First-principles data

Cu$_{2}$LiNaO$_{4}$ (space group P-1, no. 2)
functional: r2SCAN+D3(BJ)-ATM
speed of sound (longitudinal, polycrystalline): 5.675 km/s
v$_{t}$ (polycrystal): 3.183 km/s
Debye characteristic temperature from elastic data: 486.4 K

CoMoTa$_{2}$ (space group Fm-3m, no. 225)
functional: MACE-MPA-0 (machine-learned potential)
speed of sound (longitudinal, polycrystalline): 5.137 km/s
v$_{t}$ (polycrystal): 2.567 km/s
Debye characteristic temperature from elastic data: 343.6 K

galena (PbS) (space group Fm-3m, no. 225)
functional: SevenNet-0 (machine-learned potential)
speed of sound (longitudinal, polycrystalline): 3.304 km/s
v$_{t}$ (polycrystal): 1.764 km/s
Debye characteristic temperature from elastic data: 195.2 K
lab value: longitudinal speed of sound = 3450 m/s (300 K, ultrasonic pulse-echo), transverse speed of sound = 1910 m/s (NaCl type), Debye temperature = 225 K (cubic NaCl, calorimetric, three-dimensional Debye fit, 50 K to room temperature)

Pt (space group Fm-3m, no. 225)
functional: MACE-MPA-0 (machine-learned potential)
speed of sound (longitudinal, polycrystalline): 3.914 km/s
v$_{t}$ (polycrystal): 1.544 km/s
Debye characteristic temperature from elastic data: 207.9 K
lab value: longitudinal speed of sound = 3.96 km/s (polycrystal, 293 K), transverse speed of sound = 1690 m/s (fcc), Debye temperature = 240 K (low-temperature value)

Ga$_{2}$InAsP$_{2}$ (space group Cc, no. 9)
functional: GFN1-xTB (tight binding)
speed of sound (longitudinal, polycrystalline): 4.931 km/s
v$_{t}$ (polycrystal): 2.659 km/s
Debye characteristic temperature from elastic data: 307.9 K

HgTe (space group F-43m, no. 216)
functional: PBEsol+D3(BJ)-ATM
remark: doubtful: the k-mesh, or the interpolation on it, may be too coarse
speed of sound (longitudinal, polycrystalline): 2.795 km/s
v$_{t}$ (polycrystal): 1.233 km/s
Debye characteristic temperature from elastic data: 128.7 K
lab value: longitudinal speed of sound = 2.76 km/s (298 K), Debye temperature = 143 K (cubic)

Cd2TiSnO6 (space group R3)
functional: PBEsol
speed of sound (longitudinal, polycrystalline): 5.755 km/s
v$_{t}$ (polycrystal): 2.689 km/s
Debye characteristic temperature from elastic data: 389.1 K

GaAl3Sb2As2 (space group Amm2)
functional: PET-OMat-S (machine-learned potential)
speed of sound (longitudinal, polycrystalline): 4.852 km/s
v$_{t}$ (polycrystal): 2.793 km/s
Debye characteristic temperature from elastic data: 308.6 K